Computed values

Crystal & Symmetry & Case & Functional & Remark & Result \\
\hline
α-aluminum oxide & R$\bar{3}$c & silicon–hydrogen defect pair (Si$_{Al}$–H$_{i}$), charge -1, C3 symmetry, local vibrational mode: the 2nd highest of 2, a bend or wag of H across its bonds to Si and Al, 2-fold degenerate & RPBE at r2SCAN's lattice & - & harmonic wavenumber 1283 cm-1 \\
IGZO & P2/m & substitutional rhodium impurity at the gallium site, ordered cation arrangement, net magnetization 2 μB (q = 0), 1 μB (q = -1) & DFT-r2SCAN & one charge would lose its carrier to a band & mass-weighted displacement ΔQ between the charge states (0/-1) 4.03 amu^½ Å; largest displacement of an atom between the charge states (0/-1) 0.26 Å \\